DFT results

With rev-vdW-DF2, we obtain for Hf(HBr)(NH)Br3* on Hf/N-terminated HfN(100) (remark: the program warned about an electronic state) a shortest bond from adsorbate Hf to surface N of 2.15 Å, a shortest bond from adsorbate Hf to surface Hf of 3.08 Å, a shortest bond from adsorbate Br to surface Hf of 2.77 Å, a shortest bond from adsorbate N to surface Hf of 2.11 Å, a longest Hf-Br bond length within the adsorbate of 3.01 Å and a Br-H bond length within the adsorbate of 1.44 Å.